Calculated properties

[r2SCAN] B19 WIr(001) surface: surface energy per unit area = 2.69 J m-2
[r²SCAN+rVV10] C2SO4F4(001) surface in P2_1/c: surface energy per unit area = 0.11 J m-2
[r2SCAN] NaInSnO4 in P4122, (110) surface: surface energy per unit area = 1.03 J m-2
[r²SCAN+rVV10] PbSnSe2(10-14) surface in R-3m: surface energy per unit area = 0.35 J m-2
[r2SCAN] Ba2Mn2O5(010) surface in Ama2: surface energy per unit area = 0.94 J m-2
[r²SCAN+rVV10] CO(101) surface in Pnma: surface energy per unit area = 0.05 J m-2
[r2SCAN] BeAl2SiN4 in Pmn21, (110) surface: surface energy per unit area = 2.15 J m-2
[r2SCAN] La8Fe4Ti4SiAs3N12 in P4mm, (001) surface: surface energy per unit area = 1.30 J m-2
[r2SCAN] Rb6Co2O7(001) surface in P2_1/c (remark: may be polar): surface energy per unit area = 0.43 J m-2
[r2SCAN] Ge3N4(2-1-12) surface in P31c: surface energy per unit area = 2.20 J m-2
[r2SCAN] chalcopyrite ZnGeSb2(102) surface: surface energy per unit area = 0.61 J m-2
[r2SCAN] Sn2V3S6(10-11) surface in R-3 (remark: perhaps lowered by a distortion): surface energy per unit area = 0.41 J m-2